First-principles data

With r2SCAN+SOC, we obtain for a lead dopant on a gallium site (PbGa) (site 3 of 5) in Ga5Rh3 (P-1) (1 out of 20) a density of states within about 0.4 eV of the Fermi level of 0.300 states/eV per atom.